Calculated properties

ordered In0.75Ga0.25Se0.25S0.75, two-dimensional crystal | LDA | formation enthalpy: -0.58 eV/atom
wurtzite BN, neutral O interstitial, B-rich limit, 36-atom supercell | WC (remark: doubtful: it includes the strain energy of another functional's geometry) | formation enthalpy: 6.24 eV